When a NbNi4Al5(110) slab (No. 123) (8.1 Å thick film) is calculated with MACE-MPA-0 (machine-learned potential), the E_surf is 1.65 J/m². We ran PBEsol on the (010) surface of KCN (Cc) (8.7 Å film) and found that its E_surf is 0.19 J/m². When a NiCu3(110) slab (No. 123) (5.3 Å thick film) is calculated with mBEEF (remark: doubtful: it includes the strain energy of another functional's geometry), the E_surf is 1.70 J/m². When a CsBeCl3(110) slab (No. 12) (7.0 Å thick film) is calculated with HSE12 (remark: doubtful: it includes the strain energy of another functional's geometry), the E_surf is 0.10 J/m². We ran PBEsol+SOC on a Fe5Si(11-20) slab (No. 164) (3.9 Å thick film) and found that its E_surf is 2.68 J/m². When a TaIr3(0001) slab (No. 166) (11.1 Å thick film) is calculated with HSE12s (remark: doubtful: it includes the strain energy of another functional's geometry), the E_surf is 3.09 J/m². When a Mg3Ir2RhIn3(10-10) slab (No. 189) (6.6 Å thick film) is calculated with SCAN+rVV10 (remark: doubtful: it includes the strain energy of another functional's geometry), the E_surf is 1.64 J/m². When the (010) face of Ag3O4 (trisilver tetroxide) (No. 14) (9.2 Å thick film) is calculated with PBEsol, the E_surf is 1.06 J/m².